Simulation summary

| compound | symmetry | system | functional | remark | surface energy σ [J/m²] |
|---|---|---|---|---|---|
| tetragonal WGe₂ (tungsten digermanide) | I4/mmm, No. 139 | (101) surface, 15.3 Å thick | r2SCAN+SOC | - | 1.5 |
| tetragonal AuNb₈ | I4/mmm, No. 139 | (101) surface, 9.5 Å thick | DFT-HSE06 | doubtful: it includes the strain energy of another functional's geometry | 2.5 |
| cubic Co₂NbMg | Fm3̄m, No. 225 | (110) surface, 6.3 Å thick | r2SCAN+rVV10 | - | 2.4 |
| tetragonal Ni₂ScGe₂ | I4/mmm, No. 139 | (100) surface, 3.9 Å thick | r2SCAN+rVV10 | doubtful: it includes the strain energy of another functional's geometry | 1.7 |
| orthorhombic Co₃Zr₂Si₄ | Cmce, No. 64 | (110) surface, 4.8 Å thick | HSE12 | doubtful: it includes the strain energy of another functional's geometry | 2.5 |
| RbGaSbH | P3m1 | (11-20) surface, 4.4 Å film | DFT-PBEsol | - | 0.4 |
| tetragonal ZnRhHfSc | P4mm, No. 99 | (110) surface, 6.9 Å thick | r2SCAN+SOC | - | 1.6 |
| orthorhombic MoNb₃CN₂ | Immm, No. 71 | (100) surface, 10.9 Å thick | DFT-PBEsol | - | 1.9 |
| VGe | P213 | (001) surface, 4.8 Å film | DFT-r2SCAN | - | 1.5 |
| tetragonal Cu₂NiSi | I4̄m2, No. 119 | (100) surface, 9.0 Å thick | MS-B86bl | doubtful: it includes the strain energy of another functional's geometry | 1.7 |
| orthorhombic Pb₂MgSSe₂ | Imm2, No. 44 | (100) surface, 6.1 Å thick | DFT-r2SCAN | - | 0.7 |
| KTlI2 | R-3m | (11-20) surface, 7.4 Å film | r2SCAN+SOC | doubtful: it includes the strain energy of another functional's geometry | 0.2 |
| rhombohedral AlRbSbH | R3m, No. 160 | (112̄0) surface, 8.7 Å thick | DFT (LDA) | doubtful: it includes the strain energy of another functional's geometry | 0.4 |
| ScAgTe2 | R3m | (11-20) surface, 4.2 Å film | DFT-HSE06 | - | 0.3 |
| orthorhombic Ga₂NiSc | Cmcm, No. 63 | (010) surface, 14.2 Å thick | DFT-HSE06 | doubtful: it includes the strain energy of another functional's geometry | 1.5 |
| monoclinic Al₃Ir₂Ca₂ | C2/m, No. 12 | (001) surface, 12.8 Å thick | DFT-HSE06 | doubtful: it includes the strain energy of another functional's geometry | 1.3 |